Simulation summary

| formula | case | functional | remark | result |
|---|---|---|---|---|
| a-SiO2 with an OH site density of 4.1 sites/nm² | bis(cyclopentadienyl)ruthenium adsorbed on a full inhibitor layer of (dimethylamino)trimethylsilane (bound by SiMe3(NMe2) + H* → SiC3H9* + C2H7N; 2.8 per nm²), less one molecule per cell,, in-plane cell area 1.45 nm² | transition-state theory on rev-vdW-DF2//r2SCAN+rVV10 | not checked against measurements; one patch of a glass that a learned potential made; the slab has a lower form; with estimated vibrations | Arrhenius desorption activation energy of the intact molecule at 250 °C 0.52 eV; lg(k_des/s⁻¹), molecular desorption, T = 150 °C 10.0; lg(k_des/s⁻¹), molecular desorption, T = 250 °C 11.3; lg(k_des/s⁻¹), molecular desorption, T = 350 °C 12.1 |
| W (110), bare | (diisopropylamino)silane adsorbed on a full inhibitor layer of butanethiol (bound by BuSH → C4H9* + S* + ½ H2; 2.7 per nm²), in-plane cell area 1.48 nm² | transition-state theory on r2SCAN+rVV10 | not checked against measurements; the inhibitors move aside, over an unknown barrier; with estimated vibrations | Arrhenius desorption activation energy of the intact molecule at 250 °C 1.42 eV; log10 A (s⁻¹), molecular desorption, 250 °C 18.7; lg(k_des/s⁻¹), molecular desorption, T = 150 °C 1.8; lg(k_des/s⁻¹), molecular desorption, T = 250 °C 5.1; lg(k_des/s⁻¹), molecular desorption, T = 350 °C 7.3 |
| amorphous Si3N4 with 4.3 NH2 and 4.3 NH per nm² | SnCl4 adsorbed, 1.16 nm² cell | transition-state theory on optB88-vdW//r2SCAN+rVV10 | not checked against measurements; one patch of a glass that a learned potential made; the slab has a lower form | Arrhenius desorption activation energy of the intact molecule at 250 °C 1.46 eV; lg(k_des/s⁻¹), molecular desorption, T = 150 °C 0.4; lg(k_des/s⁻¹), molecular desorption, T = 250 °C 3.8; lg(k_des/s⁻¹), molecular desorption, T = 350 °C 6.0; lg(k_des/s⁻¹), molecular desorption, T = 450 °C 7.6 |
| bare Ru(0001) | RuO4 adsorbed on a full inhibitor layer of (dimethylamino)trimethylsilane (bound by SiMe3(NMe2) → SiC5H14N* + ½ H2; 1.9 per nm²), 1.57 nm² cell | transition-state theory on optB88-vdW//r2SCAN+rVV10 | not checked against measurements; the inhibitors move aside, over an unknown barrier; with estimated vibrations | Arrhenius desorption activation energy of the intact molecule at 250 °C 2.35 eV; lg(k_des/s⁻¹), molecular desorption, T = 150 °C -10.3; lg(k_des/s⁻¹), molecular desorption, T = 250 °C -4.9; lg(k_des/s⁻¹), molecular desorption, T = 350 °C -1.3 |